First-principles data

We ran r2SCAN+rVV10 on Zr<sub>2</sub>TiSe<sub>3</sub>Te<sub>3</sub> in Cm and found that its formation energy from the elements is -1.22 eV/atom.
When Bi substituting for Te in CdGa2Se2Te2 in C2 (1 in 10) is calculated with r2SCAN, the net spin magnetisation per cell is 1 μ_B and the largest local magnetic moment (spin contribution) is 0.287 μ_B.
We ran r2SCAN+SOC on As substituting for Sn in Sc4Ru2GaSn in R-3m (1 in 4) and found that its substitution energy is -0.77 eV.
We ran N12 on Fe7Al in I4/mmm and found that its density of electronic states g(E) within roughly 0.4 eV on either side of the Fermi level is 1.037 states/eV per atom, its degree of spin polarisation around E<sub>F</sub> is 9.28 % and its largest local magnetic moment (spin contribution) is 2.209 μ_B.
When the (110) surface of MoMn2Ga in P4/mmm (8.4 Å film) is calculated with PBEsol+DMFT, the maximum long-time d-shell magnetic moment in the paramagnetic phase is 3.224 μ_B and the largest instantaneous d-shell moment m<sub>inst</sub> is 3.486 μ_B.
We ran HSE06 on Co<sub>Si</sub> (site 3 of 5) in ordered Si<sub>0.5</sub>Ge<sub>0.5</sub> in Pmm2 (1 of 16 replaced) (remark: doubtful: it includes the strain energy of another functional's geometry) and found that its substitution energy is 2.23 eV.
When a neutral Li interstitial in NaAcTe2 in R-3m (28-atom cell) is calculated with PBEsol, the theoretical largest energy gap near the Fermi level is 1.544 eV and the theoretical gap between the highest occupied and lowest unoccupied levels is 0.000 eV.
When V<sub>Bi</sub><sup>0</sup> in Ca<sub>2</sub>AgBiSe<sub>4</sub> in P2/m (32 atoms per supercell) is calculated with PBEsol (remark: doubtful: the moment doesn't fit the electron count, so bands are partly filled on this k-mesh), the net spin magnetisation per cell is 1.167 μ_B and the largest local magnetic moment (spin contribution) is 0.080 μ_B.
When a neutral Sb interstitial in Ga2Al3Sb5 in I-4m2 (30-atom cell, from the pure elements) is calculated with PBEsol, the formation energy E<sub>f</sub> is 3.01 eV.
When Bi<sub>V</sub> in zircon-type YVO<sub>4</sub> (1 of 6 replaced) is calculated with HSE06, the theoretical largest energy gap near the Fermi level is 3.783 eV and the theoretical gap between the highest occupied and lowest unoccupied levels is 3.783 eV. Measurements on undoped YVO4 (I41/amd) find a band gap of 3.7 eV (host lattice of activated phosphor).
When Cd<sub>2</sub>ZnS<sub>2</sub>Te in Cm is calculated with BEEF-vdW, the conduction-band effective mass is 0.10 m_e.
When Nb<sub>V</sub><sup>0</sup> in NbVP in P31m (27-site supercell, all Δμ = 0 relative to the elemental phases) is calculated with HSE06 (remark: doubtful: it includes the strain energy of another functional's geometry), the formation energy E<sub>f</sub> is 0.55 eV.
When La4InGa3O12 in P-1 is calculated with SevenNet-l3i5 (machine-learned potential), the VRH shear modulus G is 65.66 GPa, the polycrystalline Young's modulus (Hill) is 171.9 GPa, the ω<sub>max</sub>(Γ) of the simulation cell is 625.8 cm-1, the energy relative to the composition-weighted average of LaInO<sub>3</sub> and LaGaO<sub>3</sub> in their Pnma forms is 14.05 meV atom⁻¹, the isotropic Poisson ratio (VRH) is 0.309 and the polycrystalline longitudinal elastic wave velocity v<sub>l</sub> is 5.856 km s⁻¹.
We ran LDA on Rb<sub>2</sub>LiVS<sub>4</sub>(010) surface in Fddd (6.5-Å-thick slab) and found that its VBM depth below vacuum is 4.91 eV.
We ran PBEsol on Y<sub>2</sub>ZnIn(110) surface in Fm-3m (12.8-Å-thick slab) (remark: doubtful) and found that its density of electronic states g(E) within roughly 0.2 eV on either side of the Fermi level is 1.009 states/eV per atom.
When Pb<sub>2</sub>Cd<sub>2</sub>SnSe<sub>5</sub>(11-20) surface in R-3m (8.4-Å-thick slab) is calculated with SCAN, the VBM depth below vacuum is 4.85 eV.